- interstitial H near the interface of orthorhombic HfO2(100) on amorphous SiO2, 1.9 Å into the amorphous SiO2 from interface 1, bonded to 1 O at charge +1, bonded to 1 Si at charge -1: r2SCAN (remark: one site in one model; its depth differs with its charge; the same calculation in HSE06 missed its lab check) ε(+1/-1) − E_VBM (orthorhombic HfO2) 3.26 eV
- interstitial hydrogen close to the interface of o-HfO2(100) with amorphous Al2O3, interface 2, 6.3 Å deep in orthorhombic HfO2, binds 1 O when in charge state +1 and 2 Hf when in charge state -1: HSE06 (remark: one site in one model; its depth differs with its charge; this method missed its lab check) ε(+1/-1) − E_VBM (orthorhombic HfO2) 4.03 eV, adiabatic (+1/-1) trap level below the orthorhombic HfO2 conduction band 2.00 eV, defect level (+1/-1) above E_V of a-Al2O3 3.46 eV, depth of the (+1/-1) defect level below the conduction band edge of amorphous Al2O3 1.97 eV